Simulation summary

r2SCAN+rVV10 predicts that a (103)-oriented BiSbS3 surface [Pnma] (terminated by S (out of BiSbS) over Sb, BiS, S and S, from the bulk band edges) has an electron affinity of 4.1 eV.
r2SCAN+U gives the (01-12) surface of calcite-type FeBO3 [R-3c] (ending in half a plane of BO over O, from the bulk band edges) an electron affinity of 5.6 eV.
r2SCAN+rVV10 gives a (10-11)-oriented As2Se3 surface [P-3m1] (terminated by As over 3 Se, from the bulk band edges) an electron affinity of 4.4 eV.
DFT (r2SCAN) gives a (101)-oriented GaCu2BSe4 surface [I-4] (terminated by Cu over Se and Cu, from the bulk band edges) an electron affinity of 3.6 eV.
DFT (r2SCAN) predicts that a (110)-oriented PtDySb surface [F-43m] (terminated by PtDySb over PtDySb, from the bulk band edges) (remark: 4f levels left out) has an electron affinity of 3.3 eV.
DFT (r2SCAN) predicts that a (101)-oriented BeP2 surface [P41212] (terminated by BeP over P, from the bulk band edges) has an electron affinity of 4.3 eV.
DFT (r2SCAN) gives the (010) surface of LaV3O9 [P21/m] (ending in O over V, from the bulk band edges) an electron affinity of 5.1 eV.
r2SCAN+rVV10 gives the (100) surface of Ba2BiAlS5 [Pnma] (ending in S over Bi, from the bulk band edges) an electron affinity of 3.4 eV.